BaPd₅ [P6/mmm, no. 191], silver substitutional on palladium (AgPd) (6-fold site), 1 out of 30 / r²SCAN / a: 5.548 Å / unit cell dimension c: 4.369 Å / mean dopant-site bond length (CN = 6): 2.737 Å / volume change per atom: 0.467 %
CaAs₂ [P2₁/m, no. 11], germanium substitutional on arsenic (GeAs) (site 2 of 2), 1 out of 16 / r²SCAN / a: 4.475 Å / lattice parameter b: 3.762 Å / unit cell dimension c: 8.519 Å / mean dopant-site bond length (CN = 2): 2.506 Å / volume change per atom: -0.117 %
CsUAgSe3 [Cmcm], (110) surface, 8.1 Å film / MACE-MPA-0 (machine-learned potential) / surface energy per unit area: 0.40 J m-2
Sc₃Pt₂Sn₃ [P31m, no. 157], neutral scandium antisite on the tin site (ScSn), vs. pure elements, 24 atoms/cell / PBEsol / defect formation energy: 0.02 eV